First-principles data

Compound  Symmetry  Case  Method  Remark  ²⁹Si isotropic hf coupling (Axx + Ayy + Azz)/3 [MHz]  Axial spin-dipolar term b of the ²⁹Si A-tensor (A∥ = a_iso + 2b) [MHz]
c-Si  -  Al–vacancy pair (VSi–AlSi), charge -2, spin 1/2, about C2h symmetry, nucleus: Si with 4 Si at 2.35 to 2.36 Å, 3.97 Å from the atom with the most spin, mean of 4 alike  r2SCAN on HSE06 geometries  the isotropic part lacks core polarization  -9.10  -2.17
4H-SiC  -  pair made of interstitial O and a B substitutional on Si (Oᵢ–B_Si), 4H polytype, charge 0, spin 1/2, on the hexagonal site of Si, about C1 symmetry, nucleus: Si with 4 C at 1.87 to 1.89 Å, 4.52 Å from the atom with the most spin  DD-PBE0 on HSE06 geometries  the isotropic part lacks core polarization  -10.5  -1.62
quartz (SiO₂)  P3₂21  interstitial Ag (Agᵢ), charge +2, spin 1/2, about C2 symmetry, nucleus: Si with 4 O at 1.57 to 1.69 Å, 2.88 Å from the atom with the most spin, mean of 2 alike  r2SCAN on HSE06 geometries  the isotropic part lacks core polarization  7.98  0.29
β-Si₃N₄  -  Zr substitutional on Si (ZrSi), charge -1, spin 1/2, about Cs symmetry, nucleus: Si with 4 N at 1.67 to 1.76 Å, 2.93 Å from the atom with the most spin, mean of 2 alike  r2SCAN on HSE06 geometries  the isotropic part lacks core polarization  -2.04  -4.35